Simulation summary

At the a dielectric-dependent hybrid with spin–orbit coupling level, the interface of La0.5Y0.5LuO3 with Ba0.5Pb0.5TiO3 on a (001) PbSnO3 substrate (remark: this method failed a lab check: barrier for electrons) shows an electron barrier from the first layer into the second of -3.516 eV.